bare monoclinic ZrO2(-111), surface Zr atom (bonded to 6 O, and to F of the adsorbate; 1.1 Å below the adsorbate-free surface's top heavy atom; one of 3 alike) beside intact adsorbed WF6, coverage 0.75 per nm²
functional: r²SCAN on r²SCAN+rVV10 geometries
remark: at best metastable, as a reacted form is lower
Bader charge of Zr (ground state): 2.65 e
Bader charge of Zr (with the core hole, counting its charge): 2.72 e
range of the initial-state Zr 3d5/2 shifts over the like atoms (highest less lowest): 0.42 eV

an extra C atom in amorphous TaC, in one cell, at the highest saddle of the easiest endless path, with nearby atoms Ta 2.03, Ta 2.04, Ta 2.05, C 2.06, Ta 2.15 Å away, without zero-point energy
functional: PBEsol on rescaled r²SCAN geometries
remark: not checked against measurements; exchange with the host's own atoms wasn't searched, and may be easier; for H in metallic glasses such barriers are mostly above the measured ones; a learned potential made the glass
activation energy of permeation (per atom, from diamond): 2.78 eV
activation energy of diffusion: 2.89 eV